Computed values

crystal	space group	case	method	remark	result
CaMg₅Sc₄	No. 123	lutetium substituting for scandium (next to 8 Mg and 6 Sc), 1 in 16	OFR2	-	electronic density of states near the Fermi level (within about 0.4 eV) 1.001 states/eV per atom
Ca5Pd4Au	P4/mmm	neutral Ca-on-Pd antisite (next to 8 Ca and 6 Pd), 40-atom cell	r2SCAN+SOC	-	electronic density of states near the Fermi level (within about 0.4 eV) 0.380 states/eV per atom
Y₆Ge₂SbSe₃	No. 2	-	rMS-RPBEl	-	electronic density of states near the Fermi level (within about 0.4 eV) 0.211 states/eV per atom
Au₇AgIn₆Sn₂	No. 25	neutral indium interstitial, 32-atom cell	hybrid DFT (HSE06)	-	electronic density of states near the Fermi level (within about 0.4 eV) 0.274 states/eV per atom
Ag₂SnSb	No. 11	neutral vacant tin site, 32-atom cell	HISS	-	electronic density of states near the Fermi level (within about 0.4 eV) 0.298 states/eV per atom
TiAu₂Cu	No. 123	palladium substituting for gold, 1 in 16	hybrid DFT (HSE06)	-	electronic density of states near the Fermi level (within about 0.4 eV) 0.372 states/eV per atom; spin polarization P close to the Fermi level 16.55 %; total magnetic moment per cell 7.633 μB; maximum atom-resolved spin moment 0.827 μB
Au₂Cu₈Si	No. 12	-	r2SCAN+SOC	-	electronic density of states near the Fermi level (within about 0.4 eV) 0.296 states/eV per atom
MnNi₆Ga	No. 123	-	optPBE-vdW	-	electronic density of states near the Fermi level (within about 0.4 eV) 1.039 states/eV per atom; spin polarization P close to the Fermi level -0.74 %; maximum atom-resolved spin moment 3.137 μB
A15 Mo₃Ge	-	tungsten substituting for molybdenum, 8.33% W	r2SCAN+D3(BJ)	-	electronic density of states near the Fermi level (within about 0.4 eV) 0.462 states/eV per atom
MoRuCoSi3	R3m	W substituting for Mo (4-fold site), 1 in 6	hybrid DFT (HSE06)	-	electronic density of states near the Fermi level (within about 0.4 eV) 0.252 states/eV per atom
TiTa₂Ru₅Al₂	No. 123	iron substituting for ruthenium (next to 8 Al), 4% Fe	hybrid DFT (HSE06)	-	electronic density of states near the Fermi level (within about 0.4 eV) 0.185 states/eV per atom
Mn₆B₂Si	No. 71	neutral vacant silicon site (10-fold site), 36-atom cell	r2SCAN+rVV10	-	electronic density of states near the Fermi level (within about 0.4 eV) 0.706 states/eV per atom; spin polarization P close to the Fermi level 21.45 %; total magnetic moment per cell 41.84 μB; maximum atom-resolved spin moment 2.335 μB
Zr₃Pd₄Sb₄	No. 1	-	MS1	-	electronic density of states near the Fermi level (within about 0.4 eV) 0.326 states/eV per atom
Ni₃C	No. 182	neutral carbon interstitial, 24-atom cell	DFT (r2SCAN)	-	electronic density of states near the Fermi level (within about 0.4 eV) 0.501 states/eV per atom
RhHg₂	No. 123	-	DFT-PBEsol	-	electronic density of states near the Fermi level (within about 0.4 eV) 0.415 states/eV per atom
Ti₁₀Sn₇	No. 162	vanadium substituting for titanium (14-fold site), 1 in 20	SG4	-	electronic density of states near the Fermi level (within about 0.4 eV) 0.856 states/eV per atom
Mg₁₄ZnGa	No. 187	neutral zinc interstitial, 48-atom cell	hybrid DFT (HSE06)	-	electronic density of states near the Fermi level (within about 0.4 eV) 0.336 states/eV per atom
C15 NbCr₂	No. 227	iron substituting for chromium, 1 in 16	DFT (r2SCAN)	-	electronic density of states near the Fermi level (within about 0.4 eV) 1.107 states/eV per atom
HfCuAl₂	No. 123	neutral vacant copper site, 32-atom cell	r2SCAN+SOC	-	electronic density of states near the Fermi level (within about 0.4 eV) 0.367 states/eV per atom
IrPtCuAl	No. 216	neutral vacant platinum site, 32-atom cell	HISS	-	electronic density of states near the Fermi level (within about 0.4 eV) 0.249 states/eV per atom
Sc₃RuAl₂	No. 123	iron substituting for ruthenium, 1 in 4	DFT-PBEsol	-	electronic density of states near the Fermi level (within about 0.4 eV) 0.418 states/eV per atom
AuCu₂SbS₄	No. 42	-	DFT (LDA)	-	electronic density of states near the Fermi level (within about 0.4 eV) 0.276 states/eV per atom
NbV2	Fd-3m	neutral Nb vacancy, 24-atom cell	r2SCAN+SOC	doubtful: the average over energy may be far from the value at the Fermi level itself, and can even change the other way	electronic density of states near the Fermi level (within about 0.4 eV) 1.243 states/eV per atom
LaMnAl3	Pm-3m	neutral Al-on-La antisite, 40-atom cell	N12	-	electronic density of states near the Fermi level (within about 0.4 eV) 0.427 states/eV per atom
MgIrZn	No. 74	gold substituting for iridium, 8.33% Au	DFT (r2SCAN)	-	electronic density of states near the Fermi level (within about 0.4 eV) 0.462 states/eV per atom
Zr5GaSn3	P63/mcm	As substituting for Sn, 1 in 12	OFR2	-	electronic density of states near the Fermi level (within about 0.4 eV) 0.613 states/eV per atom
La₆As₂SeS₃	No. 12	-	hybrid DFT (HSE06)	-	electronic density of states near the Fermi level (within about 0.4 eV) 0.359 states/eV per atom
ordered SnS₁.₅Te₀.₅	No. 156	germanium substituting for tin (next to 3 S and 3 Te), 1 in 8	rev-vdW-DF2	-	electronic density of states near the Fermi level (within about 0.4 eV) 0.344 states/eV per atom
ScZrN2	P4/mmm	W substituting for Sc, 25% W	hybrid DFT (HSE06)	-	electronic density of states near the Fermi level (within about 0.4 eV) 0.226 states/eV per atom
C15 ScNi₂	-	hafnium substituting for scandium, 1 in 8	vdW-DF2	doubtful: the average over energy may be far from the value at the Fermi level itself, and can even change the other way	electronic density of states near the Fermi level (within about 0.4 eV) 0.784 states/eV per atom
ordered Sn₀.₅Ge₀.₄Si₀.₁	No. 5	lead substituting for tin (site 4 of 5), 1 in 15	r2SCAN+rVV10+SOC	-	electronic density of states near the Fermi level (within about 0.4 eV) 0.081 states/eV per atom
AuBiAs	No. 198	neutral gold-on-bismuth antisite defect, 24-atom cell	r2SCAN+D3(BJ)-ATM	-	electronic density of states near the Fermi level (within about 0.4 eV) 0.436 states/eV per atom